Simulation summary

## silanol-terminated SiO2 (α-cristobalite, (101) face) with 4.9 single ≡Si–OH sites per nm², C atom (in a molecule with no bond to the surface; bonded to 2 H, O and C; one of 3 alike) of intact adsorbed (3-aminopropyl)triethoxysilane, surface coverage 0.61 nm⁻²
r2SCAN ΔSCF on r2SCAN+rVV10 geometries results
remark: its lab check passed, but had no case like this
core-level C 1s binding energy (from the vacuum level of the adsorbate-free surface, calibrated to one measured line): 292.26 eV